[r2SCAN+rVV10//rev-vdW-DF2] MoOF₄* on Mo(110) (remark: the same calculation in rev-vdW-DF2 missed its lab check on binding energies): harmonic free energy of adsorption at 10 Pa (200 °C) = -2.82 eV, harmonic free energy of adsorption at 10 Pa (300 °C) = -2.55 eV, harmonic free energy of adsorption at 10 Pa (400 °C) = -2.27 eV
[r2SCAN+rVV10//rev-vdW-DF2] CF₂CO* on Ru(0001) (remark: the same calculation in rev-vdW-DF2 missed its lab check on binding energies): harmonic free energy of adsorption at 10 Pa (200 °C) = -2.35 eV, harmonic free energy of adsorption at 10 Pa (300 °C) = -2.06 eV, harmonic free energy of adsorption at 10 Pa (400 °C) = -1.77 eV
[rev-vdW-DF2] CH₂CHCHCH₂* on Ir(211) (remark: this method missed its lab check on binding energies): harmonic free energy of adsorption at 10 Pa (200 °C) = -2.01 eV, harmonic free energy of adsorption at 10 Pa (300 °C) = -1.73 eV, harmonic free energy of adsorption at 10 Pa (400 °C) = -1.45 eV
[r2SCAN+rVV10//rev-vdW-DF2] atomic Cl adsorbed on Mo/Si-terminated tetragonal MoSi2(110) (remark: the same calculation in rev-vdW-DF2 missed its lab check on binding energies): harmonic free energy of adsorption at 10 Pa (200 °C) = -2.78 eV, harmonic free energy of adsorption at 10 Pa (300 °C) = -2.58 eV, harmonic free energy of adsorption at 10 Pa (400 °C) = -2.38 eV